Formula, Symmetry, Case, Functional, Remark, Electronic density of states near the Fermi level (within about 0.2 eV) [states/eV per atom]
rhombohedral ordered LaIn0.25Ga0.75, "R-3m, #166", "(11-20)-oriented surface, film thickness 5.3 Å", HSE12s, "doubtful: the cells may differ in a second way, such as a distortion that only some of them made, so their differences needn't come from the stated change", 0.754
RuRh3, P4/mmm, "(110) surface, 5.7 Å film", DFT-PBEsol, -, 1.445